First-principles data

r2SCAN+SOC run on Sr6YRh(BO3)6 (R-3), holes (remark: The holes are so heavy that they may hop rather than move in bands, which the calculation assumes) finished: Seebeck coefficient at 300 K and a carrier concentration of 1e+18 cm⁻³ = 741 uV/K, Seebeck coefficient at 300 K and a carrier concentration of 1e+19 cm⁻³ = 543 uV/K, Seebeck coefficient at 300 K and a carrier concentration of 1e+20 cm⁻³ = 343 uV/K, Seebeck coefficient at 300 K and a carrier concentration of 1e+21 cm⁻³ = 131 uV/K
r2SCAN+SOC run on BaSi6ON8 (Imm2), conduction electrons finished: maximum PF/τ at 300 K = 19 ×10¹⁰ W/(m K² s), maximum PF/τ at 600 K = 39 ×10¹⁰ W/(m K² s), maximum PF/τ at 900 K = 48 ×10¹⁰ W/(m K² s)